Computed values

formula & space group & functional & E$_{f}$ [eV atom⁻¹] & measured \\
\hline
Ir$_{7}$W & Fm-3m & r2SCAN & -0.15 & - \\
CaLa2Pd9 & R-3m & r2SCAN & -0.69 & - \\
RuK$_{2}$Cs$_{2}$O$_{4}$ & C2/m & r2SCAN & -1.38 & - \\
SrLaAu3 & Cmcm & r2SCAN & -0.85 & - \\
Fe5Si3 & I4/mcm & r2SCAN & -0.24 & Fe5Si3 (P63/mcm): formation enthalpy -245 kJ/mol (298 K) \\
AlInCu$_{2}$Rh$_{2}$Ti$_{2}$ & P-4m2 & r2SCAN & -0.55 & - \\
Ti12CuSn3 & Pmmm & r2SCAN & -0.24 & - \\
Ba2Mg3GaGe4 & P-4m2 & r2SCAN & -0.48 & - \\
CoNaKBr$_{4}$ & P2$_{1}$/m & r2SCAN+U+rVV10 & -1.35 & - \\
BeGdCsTe$_{3}$ & Cmcm & r2SCAN+rVV10 & -1.22 & - \\
Rb4IrF10 & I4/m & r2SCAN & -2.27 & - \\
Ce$_{3}$Cs$_{2}$Br$_{8}$ & P-1 & r2SCAN+U & -2.03 & - \\
Ir$_{2}$Fe & I4$_{1}$/amd & r2SCAN & -0.09 & - \\
La$_{3}$SbTe$_{2}$ & P-3m1 & r2SCAN+rVV10 & -1.76 & - \\
AgCrSc$_{2}$C & P4/mmm & r2SCAN & -0.34 & - \\
RbLaSiC$_{4}$N$_{8}$ & I-4 & r2SCAN & -0.61 & - \\